Computed values

SrPd4Si2 [P42/mnm], (001) surface, 3.8 Å film / LDA / work function: 3.63 eV
cubic Cu1 Pd1 Sc1 Sn1 [F-43m], neutral interstitial H atom (Hᵢ), pure-element reservoirs, 32-atom supercell / HSE06 (remark: doubtful: it includes the strain energy of another functional's geometry) / formation energy: 0.72 eV
Pt7Au2 [P-31m] / HSE06 / calculated band gap: 0.00 eV
Sc3Cu2Al7 [C2/m], Sn substituting for Al (6-fold site), 1 in 21 / LDA (remark: doubtful: it includes the strain energy of another functional's geometry) / substitution energy: 0.66 eV